{"formula": "C–Ti pair (neutral atoms, isolated)", "case": "lowest electronic state found, unrestricted calculation", "xc": "scalar-relativistic r2SCAN", "remark": "spin-contaminated, so the true ground state's may differ", "net number of unpaired spins (0.4 Å apart)": 0.00, "net number of unpaired spins (0.45 Å apart)": 0.00, "net number of unpaired spins (0.5 Å apart)": 0.00, "net number of unpaired spins (1 Å apart)": 0.00}
{"formula": "otherwise H-covered Si(001)-2×1", "case": "band of the Si-Cl stretch of Cl bonded to Si (mixed with the motion of the slab's own bonds; one mode per cell) at the reacting site before the step Cl* + H* → HCl(g) (with one atom from each of two neighbouring top atoms that aren't dimerised (SiH-Cl and GeH-H); each site atom also has an outer H), 2.4 nm² cell", "xc": "rev-vdW-DF2", "harmonic wavenumber [cm-1]": 508}
{"formula": "Ge", "case": "F–F complex (Fᵢ–Fᵢ), at the measured lattice, charge 0, atom: Ge with 4 Ge at 2.39 to 2.45 Å and 1 F at 2.65 Å, 2.6 Å from the defect", "xc": "r²SCAN", "Bader charge of Ge (ground state) [e]": 0.03, "change in the Bader charge of Ge (from the perfect crystal) [e]": 0.03}
{"formula": "monoclinic Pd₃Bi₂Se₂", "sg": "C2/m, No. 12", "case": "r²SCAN geometry, cell setting with c < b < a", "xc": "HSE06", "product ρλ of resistivity and mean free path (constant mean free path, from the conductivity's mean over directions) [×10⁻¹⁶ Ω m²]": 25.4}
{"formula": "the aqueous conversion of [Ta(C7H3NO4)(OH)3(H2O)] (pentagonal bipyramidal, singlet, ligand bound by 2 carboxyl O and 1 ring N) to [Ta(C7H3NO4)(OH)3] (octahedral, singlet, ligand bound by 2 carboxyl O and 1 ring N)", "case": "balanced by liquid water; ligand, in any protonation state: dipicolinate", "xc": "ωB97M-V/SMD//B3LYP-D4 with no outer waters", "remark": "not checked against measurements", "standard Gibbs energy change at 25 °C [kJ/mol]": 23.1}
{"formula": "B20 CoSi", "sg": "P213", "case": "r2SCAN structure", "xc": "LAK + Boltzmann transport with a constant relaxation time", "remark": "the same calculation in r2SCAN missed its lab check on Hall coefficients for a constant mean free path; may not be converged", "ordinary weak-field Hall coefficient at 295 K (negative if electron-like) [×10⁻¹⁰ m³/C]": -117}
{"formula": "Li–Ca pair (neutral atoms, isolated)", "case": "lowest-lying state found, classical elastic scattering, repulsive part of the interaction, vs. relative kinetic energy", "xc": "scalar-relativistic PBE0", "remark": "not checked against measurements", "momentum-transfer cross section (at 100 eV) [Å²]": 1.73, "momentum-transfer cross section (at 300 eV) [Å²]": 0.764, "momentum-transfer cross section (at 1000 eV) [Å²]": 0.288, "momentum-transfer cross section (at 3000 eV) [Å²]": 0.0961}
{"formula": "gas-phase reaction AlBrI2 → AlI2 + Br", "xc": "PBE0-D3(BJ)", "remark": "not checked against measurements", "reaction enthalpy at 298 K [kJ/mol]": 388.3, "reaction entropy at 298 K and 1 bar [J/(mol K)]": 133}
{"formula": "free-standing defect-free h-BN monolayer with one Rh adatom, at 4% biaxial tensile strain", "xc": "HSE06+rVV10 on r2SCAN+rVV10 geometries", "remark": "the same calculation in r2SCAN+rVV10 missed its lab check", "binding energy (at its deepest site, against the free atom, positive if bound) [eV]": 1.24, "energy relative to the free atom (at the transition state for passing through) [eV]": 3.95}
{"formula": "3C-SiC", "sg": "F4̄3m, No. 216", "case": "C vacancy (V_C), 3C polytype, charge +1, spin 1/2, about Cs symmetry, nucleus: Si with 4 C at 1.87 to 1.88 Å, 4.5 Å from the atom with the most spin, mean of 4 alike", "xc": "DD-PBE0 on HSE06 geometries", "remark": "the isotropic part lacks core polarization", "isotropic ²⁹Si hyperfine coupling a [MHz]": -10.2, "axial ²⁹Si hyperfine coupling b (A∥ = a + 2b) [MHz]": -0.53}
{"formula": "gas-phase dissociation WO2(OMe) → WO2 + OCH3", "xc": "ωB97M-V//ωB97X-D3(BJ)", "remark": "not checked against measurements; spin-contaminated", "bond dissociation energy at 0 K [eV]": 4.85}
{"formula": "Ga₂O₃ (amorphous)", "case": "O atom (of those within 4 Å) whose 1s level changes most at an O vacancy holding one H (charge +1)", "xc": "HSE06 ΔSCF on r2SCAN geometries", "remark": "not checked against measurements; a learned potential made the glass; without the cell's charged background, about 0.2 eV higher per unit of positive charge; some sites include a lasting rearrangement of the glass", "core-level O 1s binding-energy shift (relative to its element's mean in the defect-free film, mean over 12 sites) [eV]": 0.40, "core-level O 1s binding-energy shift (relative to its element's mean in the defect-free film, lowest of 12 sites) [eV]": -1.06, "core-level O 1s binding-energy shift (relative to its element's mean in the defect-free film, highest of 12 sites) [eV]": 1.24}